Calculated properties

hydrogenated amorphous carbon (a-C:H, 36 at.% H, C96H54 cell), reaction C=C + HBr → C(Br)-CH of one molecule with one C=C bond, at one 1.32 Å bond picked as typical, with the attacked C bonded to 3 C, and the double bond's other C to 3 C at angles of 116° and 126° to the bond / r2SCAN+rVV10 (remark: the glass is a bond-switching model; rough, as the saddle's unstable mode wasn't resolved) / ΔE_ZPE at the TS (vs. free gas + empty glass) 0.18 eV